Calculated properties

- orthorhombic Cu₂ZnSiS₂Se₂ [Fmm2], Ga-on-Si substitution (Ga(Si)), substitution level 1/4: OFR2 (remark: doubtful: it includes the strain energy of another functional's geometry) substitution energy -0.28 eV
- NiAs-type aluminium phosphide [P6₃/mmc], neutral Al vacancy defect (Vac(Al)), phosphorus-rich, 72 atoms/cell: r2SCAN formation energy 1.83 eV
- (001) monoclinic intermetallic Mg₂Au₉ surface [C2/m], 12.4-Å-thick slab: HSE06 (remark: doubtful: it includes the strain energy of another functional's geometry) surface energy 1.08 J/m²
- (001) orthorhombic palladium gallium germanide Pd₈GaGe₂ surface [Immm], 17.4-Å-thick slab: r2SCAN surface energy 1.41 J/m²
- cubic iridium cobalt copper silicide IrCoCuSi [F4̄3m]: optB88-vdW density of states within about 0.4 eV of the Fermi level 0.660 states/eV per atom
- (100) monoclinic RbKSb₂S₄ surface [C2], 7.6-Å-thick slab: MACE-MPA-0 (machine-learned potential) surface energy 0.19 J/m²
- ScBN2 [P3m1], (11-20) surface, 4.6 Å film: vdW-DF-cx ionization energy 3.09 eV
- orthorhombic intermetallic IrSn [Cmcm]: PBEsol density of states within about 0.4 eV of the Fermi level 0.433 states/eV per atom
- trigonal intermetallic Ti₃NbZn₈ [P3m1], Ag-on-Zn substitution (Ag(Zn)) (site 1 of 4), substitution level 1/24: r2SCAN+rVV10 (remark: doubtful: it includes the strain energy of another functional's geometry) substitution energy 0.71 eV
- orthorhombic Zr₂SSe₃ [Pmn2₁], 2D sheet, 4-layer stack: rVV10 cleavage energy 0.38 J/m²
- triclinic palladium platinum tin sulfide PdPtSn₂S₈ [P1̄]: LDA (remark: doubtful: the gap is so narrow that the bands may be inverted) hole mass (harmonic mean over directions) 0.332 m_e
- Ba2TiSnO6 [P4/mmm]: GAM formation energy -2.32 eV per atom
- rhombohedral zirconium silver sulfide Zr₃Ag₃S₈ [R3̄m], Li-on-Ag substitution (Li(Ag)) (6-fold site), substitution level 1/6: PBEsol density of states within about 0.4 eV of the Fermi level 0.218 states/eV per atom
- trigonal TiP₂O₆F₂ [P3̄m1]: HISS electron effective mass 1.46 electron masses
- monoclinic intermetallic Mg₄Pt₂Ag₅Pd [Cm]: r2SCAN density of states within about 0.4 eV of the Fermi level 0.303 states/eV per atom, energy of mixing from Mg2PtPd3 and Mg2PtAg3 in the Cmmm structure -6.362 meV/atom
- orthorhombic iron aluminum boride Fe₃Al₂B₂ [Cmmm]: HISS magnetic moment 0.62 μB per atom
- tetragonal intermetallic AuCu₃Zn₄ [P4/mmm], In-on-Zn substitution (In(Zn)), substitution level 1/16: r2SCAN+SOC (remark: doubtful: it includes the strain energy of another functional's geometry) substitution energy 0.54 eV
- RbAuS2O8 [P-1], neutral O vacancy (site 1 of 4), 36-atom cell: HSE06 theoretical widest gap near the Fermi level 3.500 eV, theoretical gap between filled and empty levels 3.500 eV
- monoclinic Al₂S₂Se [C2/m], 2D sheet, 4-layer stack: r2SCAN+D3(BJ) ionization energy 6.18 eV
- (100) tetragonal titanium tantalum silicide Ti₂TaSi₂ surface [P4/mbm], 10.0-Å-thick slab: PBEsol work function 4.21 eV
- wolframite indium orthotantalate, Pd-on-Ta substitution (Pd(Ta)), substitution level 1/4: PBEsol net spin moment of the cell 1 μB, largest spin moment on one atom 0.246 μB
- tetragonal intermetallic MnPd₅Bi [P4/mmm], neutral Pd vacancy defect (Vac(Pd)) (12-fold site), 28-site supercell: PBEsol density of states within about 0.4 eV of the Fermi level 0.503 states/eV per atom, spin polarisation near the Fermi level 19.20 %, net spin moment of the cell 17.75 μB, largest spin moment on one atom 3.959 μB
- monoclinic iron nickel platinum boride Fe₆NiPtB₈ [C2]: LDA (remark: doubtful: it includes the strain energy of another functional's geometry) energy of mixing from Fe3NiB4 and Fe3PtB4 in the Imm2 structure 5.422 meV/atom
- (110) tetragonal intermetallic RuPt surface [P4/mmm], 7.6-Å-thick slab: r2SCAN surface energy 2.59 J/m²
- tetragonal manganese nickel arsenide MnNi₁₄As [P4/mmm], neutral Ni vacancy defect (Vac(Ni)) (site 3 of 5), 32-atom simulation cell, with respect to the elemental phases: r2SCAN formation energy 1.67 eV
- Ag3VS3Se [R3m]: LDA (remark: doubtful) electron effective mass 1.80 electron masses
- Hf₂Pt₂S₃Se₅, neutral Se vacancy defect (Vac(Se)) (site 3 of 3) in a sheet, 36-site supercell: PBEsol (remark: doubtful) ionization energy 5.47 eV
- monoclinic intermetallic TiNbCo₁₆ [C2/m]: MACE-MPA-0 (machine-learned potential) shear modulus (Hill average) 89.48 GPa, Young's modulus (Hill average) 231.8 GPa, highest zone-centre vibration of the computed cell 245.8 cm⁻¹, energy of mixing from TiCo8 and NbCo8 in the I4/mmm structure 0.561 meV/atom, Poisson's ratio (Hill average) 0.295, longitudinal speed of sound in a polycrystal 5.951 km/s
- (001) orthorhombic Ni₅GeAs₂ surface [Immm], 16.8-Å-thick slab: PBEsol work function 4.95 eV
- triclinic indium gallium antimonide In₂Ga₅Sb₇ [P1], S-on-Sb substitution (S(Sb)) (site 5 of 7), substitution level 1/14: r2SCAN (remark: doubtful) substitution energy 0.13 eV
- monoclinic potassium ruthenium bromide K₂RuBr₆ [C2/m], neutral K vacancy defect (Vac(K)), 36-site supercell: HSE06 theoretical gap between filled and empty levels 0.475 eV, net spin moment of the cell 9 μB, largest spin moment on one atom 2.126 μB
- HfTa2NbC4 [Pmm2], neutral Ta vacancy (site 1 of 2), 32-atom cell, from the pure elements: vdW-DF2 (remark: doubtful: it includes the strain energy of another functional's geometry) formation energy 3.34 eV